DFT results

Compound	Case	Functional	Remark	Result
the reaction Al(C2H5)3I* + ScI2* → Al(C2H5)2I* + Sc(C2H5)I2* on Al/Sc-terminated Al3Sc(111)	-	harmonic transition-state theory on optB88-vdW//rev-vdW-DF2	the same calculation in rev-vdW-DF2 missed its lab check on barriers; the saddle is only one stage's, and another may be higher; DFT didn't follow the whole path	log10 of the forward rate constant in site⁻¹ s⁻¹ at 200 °C and unit coverages 8.6; log10 of the forward rate constant in site⁻¹ s⁻¹ at 300 °C and unit coverages 9.3; log10 of the forward rate constant in site⁻¹ s⁻¹ at 400 °C and unit coverages 9.8
splitting of surface-bound Zn(C₂H₅) into one zinc adatom and adsorbed C₂H₅ on the (111) face of copper	-	harmonic transition-state theory on optB88-vdW//rev-vdW-DF2	the same calculation in rev-vdW-DF2 missed its lab check on barriers	log10(k_1/s⁻¹), forward step, T = 200 °C 2.2; log10(k_1/s⁻¹), forward step, T = 300 °C 3.9; log10(k_1/s⁻¹), forward step, T = 400 °C 5.1; 300 °C reverse rate constant per site at unit coverages, log10(k/s⁻¹) 9.3
surface reaction CH₃NCH(ads) → CH₃NC(ads) + H(ads) on ScSi(010) with mixed Sc/Si termination (c < a < b)	-	harmonic transition-state theory on rev-vdW-DF2	this method missed its lab check on barriers	log10(k_1/s⁻¹), forward step, T = 200 °C 5.8; log10(k_1/s⁻¹), forward step, T = 300 °C 7.1; log10(k_1/s⁻¹), forward step, T = 400 °C 8.0; 300 °C reverse rate constant per site at unit coverages, log10(k/s⁻¹) 6.1
the reaction CH3C(CH2)CH3* + O* → CH3C(CH2)CH2* + OH* on W(110)	-	harmonic transition-state theory on RPBE//rev-vdW-DF2	-	log10 of the forward rate constant in site⁻¹ s⁻¹ at 200 °C and unit coverages -1.7; log10 of the forward rate constant in site⁻¹ s⁻¹ at 300 °C and unit coverages 0.8; log10 of the forward rate constant in site⁻¹ s⁻¹ at 400 °C and unit coverages 2.5; 300 °C reverse rate constant per site at unit coverages, log10(k/s⁻¹) 5.3
breakdown of COOH already adsorbed on platinum (111) into CO* and OH*	-	harmonic transition-state theory on r²SCAN+rVV10//rev-vdW-DF2	the same calculation in rev-vdW-DF2 missed its lab check on barriers	log10(k_1/s⁻¹), forward step, T = 200 °C 7.1; log10(k_1/s⁻¹), forward step, T = 300 °C 8.2; log10(k_1/s⁻¹), forward step, T = 400 °C 9.0; 300 °C reverse rate constant per site at unit coverages, log10(k/s⁻¹) 8.1
surface reaction Al(C₂H₅)₃* + TiCl₄* → Al(C₂H₅)₃Cl* + TiCl₃* on the Al-terminated γ-TiAl(110) surface	-	harmonic transition-state theory on optB88-vdW//rev-vdW-DF2	the same calculation in rev-vdW-DF2 missed its lab check on barriers	log10 of the forward rate constant in site⁻¹ s⁻¹ at 200 °C and unit coverages 3.1; log10 of the forward rate constant in site⁻¹ s⁻¹ at 300 °C and unit coverages 5.0; log10 of the forward rate constant in site⁻¹ s⁻¹ at 400 °C and unit coverages 6.3; 300 °C reverse rate constant per site at unit coverages, log10(k/s⁻¹) 6.1
the reaction cyclo[CH(O)CH2CH2CHCHCH]* + O* → cyclo[CH(O)CH2CHCHCHCH]* + OH* on Rh(111)	-	harmonic transition-state theory on rev-vdW-DF2	this method missed its lab check on barriers	log10 of the forward rate constant in site⁻¹ s⁻¹ at 200 °C and unit coverages 0.5; log10 of the forward rate constant in site⁻¹ s⁻¹ at 300 °C and unit coverages 2.7; log10 of the forward rate constant in site⁻¹ s⁻¹ at 400 °C and unit coverages 4.3; 300 °C reverse rate constant per site at unit coverages, log10(k/s⁻¹) 3.4
dissociation of adsorbed cyclo[CH₂CH₂CH₂CH₂CH₂CH₂CH₂CH] into cyclo[CH₂CH₂CH₂CH₂CH₂CH₂CHCH]* and H* on Al/Ir-terminated IrAl(110)	-	harmonic transition-state theory on optB88-vdW//rev-vdW-DF2	the same calculation in rev-vdW-DF2 missed its lab check on barriers	log10(k_1/s⁻¹), forward step, T = 200 °C 7.2; log10(k_1/s⁻¹), forward step, T = 300 °C 8.3; log10(k_1/s⁻¹), forward step, T = 400 °C 9.1; 300 °C reverse rate constant per site at unit coverages, log10(k/s⁻¹) 1.1
*CCHCHCHC + *O → *CCHCHCC + *OH on Mo(110)	-	harmonic transition-state theory on RPBE//rev-vdW-DF2	-	log10 of the forward rate constant in site⁻¹ s⁻¹ at 200 °C and unit coverages -5.4; log10 of the forward rate constant in site⁻¹ s⁻¹ at 300 °C and unit coverages -2.2; log10 of the forward rate constant in site⁻¹ s⁻¹ at 400 °C and unit coverages 0.1; 300 °C reverse rate constant per site at unit coverages, log10(k/s⁻¹) 4.7
elementary step N₂H₄* + F* → NH₂NH* + HF* on β-Mo₂N(001) with mixed Mo/N termination	-	harmonic transition-state theory on r²SCAN+rVV10//rev-vdW-DF2	the same calculation in rev-vdW-DF2 missed its lab check on barriers; a lower minimum lies just before the saddle	log10 of the forward rate constant in site⁻¹ s⁻¹ at 200 °C and unit coverages 1.9; log10 of the forward rate constant in site⁻¹ s⁻¹ at 300 °C and unit coverages 3.8; log10 of the forward rate constant in site⁻¹ s⁻¹ at 400 °C and unit coverages 5.2
breakdown of CCHC(CHC)CHC already adsorbed on cobalt (0001) into CCHCCHC* and CHC*	-	harmonic transition-state theory on RPBE//rev-vdW-DF2	-	log10(k_1/s⁻¹), forward step, T = 200 °C 1.7; log10(k_1/s⁻¹), forward step, T = 300 °C 3.7; log10(k_1/s⁻¹), forward step, T = 400 °C 5.2; 300 °C reverse rate constant per site at unit coverages, log10(k/s⁻¹) 4.1
Al(C₂H₅)₃* dissociation to Al(C₂H₅)₂* and C₂H₅* on Al–Ni-terminated NiAl(110) with an adlayer of 12.8 Al atoms nm⁻²	0.94 nm² surface supercell	harmonic transition-state theory on rev-vdW-DF2	this method missed its lab check on clean surfaces' barriers; an adsorbed state may be short-lived; no saddle, as the path falls straight to the products; may be too fast, as any rise to the separated fragments isn't counted	log10(k_1/s⁻¹), forward step, T = 200 °C 12.4; log10(k_1/s⁻¹), forward step, T = 300 °C 12.4; log10(k_1/s⁻¹), forward step, T = 400 °C 12.4
Ti(NH)F₂* + H* -> Ti(NH)F* + HF* on N/Ti-terminated TiN (100)	-	harmonic transition-state theory on optB88-vdW//rev-vdW-DF2	the same calculation in rev-vdW-DF2 missed its lab check on barriers; freeing the products takes more than this barrier; a reactant or product has no intact minimum	log10 of the forward rate constant in site⁻¹ s⁻¹ at 200 °C and unit coverages -9.2; log10 of the forward rate constant in site⁻¹ s⁻¹ at 300 °C and unit coverages -5.4; log10 of the forward rate constant in site⁻¹ s⁻¹ at 400 °C and unit coverages -2.7
splitting of chemisorbed AlClI₃ into adsorbed AlI₃ and a chlorine adatom on Al-terminated θ-CuAl₂(001)	-	harmonic transition-state theory on r²SCAN+rVV10//rev-vdW-DF2	the same calculation in rev-vdW-DF2 missed its lab check on barriers; an adsorbate has partly split; no saddle was found on the path	log10(k_1/s⁻¹), forward step, T = 200 °C 11.7; log10(k_1/s⁻¹), forward step, T = 300 °C 12.2; log10(k_1/s⁻¹), forward step, T = 400 °C 12.5
Al(CH₃)ClF* → Al(CH₃)Cl* + F* on Al/Rh-terminated RhAl(110)	-	harmonic transition-state theory on r²SCAN+rVV10//rev-vdW-DF2	the same calculation in rev-vdW-DF2 missed its lab check on barriers	log10(k_1/s⁻¹), forward step, T = 200 °C 4.2; log10(k_1/s⁻¹), forward step, T = 300 °C 5.8; log10(k_1/s⁻¹), forward step, T = 400 °C 7.0; 300 °C reverse rate constant per site at unit coverages, log10(k/s⁻¹) 11.5; log₁₀ of the surface reaction probability per collision from the gas phase at 300 °C 0.0
splitting of adsorbed C2 into 2 adsorbed carbon atoms on the silicon-terminated (111) face of CoSi₂	-	harmonic transition-state theory on RPBE//rev-vdW-DF2	the saddle has no imaginary mode on a rigid slab; the barrier may be too low, as DFT didn't follow the whole path	log10(k_1/s⁻¹), forward step, T = 200 °C -10.8; log10(k_1/s⁻¹), forward step, T = 300 °C -6.7; log10(k_1/s⁻¹), forward step, T = 400 °C -3.8
surface step WCl* + H* → W* + HCl* over Si-terminated WSi₂(112) (tetragonal phase)	-	harmonic transition-state theory on RPBE//rev-vdW-DF2	only an estimate, as no saddle converged	log10 of the forward rate constant in site⁻¹ s⁻¹ at 200 °C and unit coverages -16.0; log10 of the forward rate constant in site⁻¹ s⁻¹ at 300 °C and unit coverages -10.7; log10 of the forward rate constant in site⁻¹ s⁻¹ at 400 °C and unit coverages -7.1; 300 °C reverse rate constant per site at unit coverages, log10(k/s⁻¹) 12.8
loss of one H atom from adsorbed CCHC to the surface, forming CCC* and H*, on Al-terminated Al₃Ti(110)	-	harmonic transition-state theory on r²SCAN+rVV10//rev-vdW-DF2	the same calculation in rev-vdW-DF2 missed its lab check on barriers	log10(k_1/s⁻¹), forward step, T = 200 °C -1.5; log10(k_1/s⁻¹), forward step, T = 300 °C 1.1; log10(k_1/s⁻¹), forward step, T = 400 °C 2.9; 300 °C reverse rate constant per site at unit coverages, log10(k/s⁻¹) -1.3
CH₃CH(CH₃)NC(CH₃)N* → CH₃C(CH₃)NC(CH₃)N* + H* on Co/Si-terminated CoSi(100)	-	harmonic transition-state theory on rev-vdW-DF2	this method missed its lab check on barriers	log10(k_1/s⁻¹), forward step, T = 200 °C 6.3; log10(k_1/s⁻¹), forward step, T = 300 °C 7.6; log10(k_1/s⁻¹), forward step, T = 400 °C 8.5; 300 °C reverse rate constant per site at unit coverages, log10(k/s⁻¹) 9.6
the reaction SiH2OC(CH3)(CHC(CH3)(O))* → SiHOC(CH3)(CHC(CH3)(O))* + H* on Si-terminated MnP-type RhSi(011) (axes b < a < c)	-	harmonic transition-state theory on r²SCAN+rVV10//rev-vdW-DF2	the same calculation in rev-vdW-DF2 missed its lab check on barriers	log10(k_1/s⁻¹), forward step, T = 200 °C 11.3; log10(k_1/s⁻¹), forward step, T = 300 °C 11.7; log10(k_1/s⁻¹), forward step, T = 400 °C 12.0; 300 °C reverse rate constant per site at unit coverages, log10(k/s⁻¹) 10.1
reaction H2* + I* → HI* + H* on Si-terminated TiSi(210) (axes b < c < a)	-	harmonic transition-state theory on optB88-vdW//rev-vdW-DF2	the same calculation in rev-vdW-DF2 missed its lab check on barriers	log10 of the forward rate constant in site⁻¹ s⁻¹ at 200 °C and unit coverages -1.4; log10 of the forward rate constant in site⁻¹ s⁻¹ at 300 °C and unit coverages 1.1; log10 of the forward rate constant in site⁻¹ s⁻¹ at 400 °C and unit coverages 2.8; 300 °C reverse rate constant per site at unit coverages, log10(k/s⁻¹) 10.1
reaction cyclo[CH(CH(CH3)2)CH2CH2CH(CH3)CH2CH2]* → cyclo[C(CH(CH3)2)CH2CH2CH(CH3)CH2CH2]* + H* on Ru(0001)	-	harmonic transition-state theory on optB88-vdW//rev-vdW-DF2	the same calculation in rev-vdW-DF2 missed its lab check on barriers	log10(k_1/s⁻¹), forward step, T = 200 °C 2.5; log10(k_1/s⁻¹), forward step, T = 300 °C 4.3; log10(k_1/s⁻¹), forward step, T = 400 °C 5.6; 300 °C reverse rate constant per site at unit coverages, log10(k/s⁻¹) 7.2; log₁₀ of the surface reaction probability per collision from the gas phase at 300 °C -1.7
the reaction Hdmap* → dmap* + H* on Ni-terminated δ-Ni2Si(100) (axes b < a < c)	Hdmap: 1-dimethylamino-2-propanol, dmap: 1-dimethylamino-2-propoxide	harmonic transition-state theory on r²SCAN+rVV10//rev-vdW-DF2	the same calculation in rev-vdW-DF2 missed its lab check on barriers	log10(k_1/s⁻¹), forward step, T = 200 °C 4.5; log10(k_1/s⁻¹), forward step, T = 300 °C 5.9; log10(k_1/s⁻¹), forward step, T = 400 °C 6.9; 300 °C reverse rate constant per site at unit coverages, log10(k/s⁻¹) 1.4; log₁₀ of the surface reaction probability per collision from the gas phase at 300 °C 0.0
bond cleavage in SiHN(CH₃)₂* to yield N(CH₃)₂* and SiH* on the Si-terminated HfSi(210) slab (bulk cell with b < c < a)	-	harmonic transition-state theory on rev-vdW-DF2	this method missed its lab check on barriers	log10(k_1/s⁻¹), forward step, T = 200 °C 3.5; log10(k_1/s⁻¹), forward step, T = 300 °C 5.2; log10(k_1/s⁻¹), forward step, T = 400 °C 6.4; 300 °C reverse rate constant per site at unit coverages, log10(k/s⁻¹) 9.3
*CHCHCHCHC + *O → *CCHCHCHC + *OH on Ir(111)	-	harmonic transition-state theory on optB88-vdW//rev-vdW-DF2	the same calculation in rev-vdW-DF2 missed its lab check on barriers; a much lower path may exist	log10 of the forward rate constant in site⁻¹ s⁻¹ at 200 °C and unit coverages -1.3; log10 of the forward rate constant in site⁻¹ s⁻¹ at 300 °C and unit coverages 1.3; log10 of the forward rate constant in site⁻¹ s⁻¹ at 400 °C and unit coverages 3.1; 300 °C reverse rate constant per site at unit coverages, log10(k/s⁻¹) 0.3
reaction SiOH* → OH* + Si* on Si-terminated hexagonal MoSi2(10-11)	-	harmonic transition-state theory on RPBE//rev-vdW-DF2	-	log10(k_1/s⁻¹), forward step, T = 200 °C 2.0; log10(k_1/s⁻¹), forward step, T = 300 °C 3.8; log10(k_1/s⁻¹), forward step, T = 400 °C 5.0; 300 °C reverse rate constant per site at unit coverages, log10(k/s⁻¹) 4.8
*CH₃NC(CH₃)NC + *O → *CH₂NC(CH₃)NC + *OH on Ni(111)	-	harmonic transition-state theory on optB88-vdW//rev-vdW-DF2	the same calculation in rev-vdW-DF2 missed its lab check on barriers	log10 of the forward rate constant in site⁻¹ s⁻¹ at 200 °C and unit coverages 0.4; log10 of the forward rate constant in site⁻¹ s⁻¹ at 300 °C and unit coverages 2.4; log10 of the forward rate constant in site⁻¹ s⁻¹ at 400 °C and unit coverages 3.9; 300 °C reverse rate constant per site at unit coverages, log10(k/s⁻¹) 5.0
the reaction Ti(CH3)(Cp)* → Ti(CH3)* + (Cp)* on Si-terminated C54-TiSi2(111)	-	harmonic transition-state theory on rev-vdW-DF2	this method missed its lab check on barriers	log10(k_1/s⁻¹), forward step, T = 200 °C -0.7; log10(k_1/s⁻¹), forward step, T = 300 °C 2.0; log10(k_1/s⁻¹), forward step, T = 400 °C 3.9
loss of one H atom from adsorbed CH₃CH to the surface, forming CH₃C* and H*, on Si-terminated NbSi₂(101̄2)	-	harmonic transition-state theory on RPBE//rev-vdW-DF2	-	log10(k_1/s⁻¹), forward step, T = 200 °C 8.2; log10(k_1/s⁻¹), forward step, T = 300 °C 9.1; log10(k_1/s⁻¹), forward step, T = 400 °C 9.7; 300 °C reverse rate constant per site at unit coverages, log10(k/s⁻¹) 7.2
reaction Pt(acac)2* + H* → Pt(acac)* + Hacac* on Si-terminated PtSi(011) (axes b < a < c)	Hacac: acetylacetone (enol), acac: acetylacetonate	harmonic transition-state theory on r²SCAN+rVV10//rev-vdW-DF2	the same calculation in rev-vdW-DF2 missed its lab check on barriers; a much lower path may exist; DFT didn't follow the whole path	log10 of the forward rate constant in site⁻¹ s⁻¹ at 200 °C and unit coverages -2.6; log10 of the forward rate constant in site⁻¹ s⁻¹ at 300 °C and unit coverages -0.2; log10 of the forward rate constant in site⁻¹ s⁻¹ at 400 °C and unit coverages 1.6; 300 °C reverse rate constant per site at unit coverages, log10(k/s⁻¹) -23.1
the reaction SiF3I* → SiF2I* + F* on Si-terminated IrSi(011) (axes b < a < c)	-	harmonic transition-state theory on rev-vdW-DF2	this method missed its lab check on barriers; the path may rise further; only an estimate, as no saddle converged; further bonds break past the saddle	log10(k_1/s⁻¹), forward step, T = 200 °C 7.1; log10(k_1/s⁻¹), forward step, T = 300 °C 8.0; log10(k_1/s⁻¹), forward step, T = 400 °C 8.6; 300 °C reverse rate constant per site at unit coverages, log10(k/s⁻¹) -5.5; log₁₀ of the surface reaction probability per collision from the gas phase at 300 °C -4.9
reaction Ru(cyclo[CCHCHCHCHCH])* → Ru* + cyclo[CCHCHCHCHCH]* on Ru/Si-terminated CsCl-type RuSi(110)	-	harmonic transition-state theory on RPBE//rev-vdW-DF2	-	log10(k_1/s⁻¹), forward step, T = 200 °C -2.0; log10(k_1/s⁻¹), forward step, T = 300 °C 0.6; log10(k_1/s⁻¹), forward step, T = 400 °C 2.4; 300 °C reverse rate constant per site at unit coverages, log10(k/s⁻¹) 7.0